Crystal & Space group & Functional & Remark & E_mix (ref. BaZnO2 and BaNiO2, both P3121) [meV/atom] \\
\hline
Ba3Zn2NiO6 & C2 & LDA+U & doubtful: it includes the strain energy of another functional's geometry & 3.852 \\